ordered Mg2Ge0.5Si0.5 in R-3m by r2SCAN shifted to the HSE06 gap -> calculated onset above band gap 1.68 eV, onset of direct absorption at 10 per μm 2.56 eV, direct absorption at 589 nm 0.84 per μm, efficiency of an ideal solar cell 0.5 μm thick by direct absorption 3.5 %